We ran r2SCAN ΔSCF on r2SCAN+rVV10 geometries on a surface Ir atom (bonded to 9 Ir, and to Cl of the adsorbate; level with the adsorbate-free surface's top heavy atom; one of 6 alike) beside reacted SnCl4 (split into Cl3Sn (on Ir) and Cl (on Ir)) on bare Ir(111) (coverage 0.98 per nm²) (remark: its lab check passed, but had no case like this; other products may be lower) and found that its core-level Ir 4f7/2 binding energy (from the Fermi level, calibrated to one measured line) is 60.47 eV, its core-level Ir 4f7/2 binding-energy shift (relative to the substrate's own line) is -0.34 eV, its initial-state part of the Ir 4f7/2 shift (relative to the substrate's own line) is -0.33 eV and its final-state (screening) part of the Ir 4f7/2 shift (relative to the substrate's own line) is -0.01 eV.